Computed values

Compound & Space group & Method & V/N [Å³ per atom] \\
\hline
Si3H12AlN & R3m & rVV10 & 11.4 \\
PbGe2Si5 & Pmm2 & r²SCAN & 22.8 \\